formula	system	method	remark	N 1s BE shift relative to N coordinated to 2 C and one Si in tris(dimethylamino)silane (TDMAS) vapor [eV]	initial-state N 1s CLS (ref.: N bonded to 2 C and Si in gas-phase TDMAS, SiH(NMe2)3) [eV]	final-state (screening) part of the N 1s shift (relative to N bonded to 2 C and Si in gaseous SiH(NMe2)3) [eV]
amorphous SiO2 with 4.1 OH per nm²	N atom (in C2H6NSi; bonded to 2 C and Si; accepting an H bond from O) of the adsorbed product of the step O-SiH(NMe2)2* → O-SiH(NMeCH2)* + HNMe2 (earlier: SiH(NMe2)3 binds at O-H and loses NMe2 as HNMe2), coverage 0.69 per nm²	r2SCAN ΔSCF on r2SCAN+rVV10 geometries	not checked against measurements; one small patch, and a learned potential made the glass; the surface is metastable, as it has a lower form; the product may have lower forms	0.84	1.60	-0.76